## W on Ga's site near the interface of amorphous SiO2 on amorphous InGaZnO4, 0.3 Å into the amorphous InGaZnO4 from interface 1
DFT (r2SCAN) results
remark: one site in one model; the glass itself may hold the carrier
(+3/+2) charge transition level above the a-InGaZnO4 VBM: 1.13 eV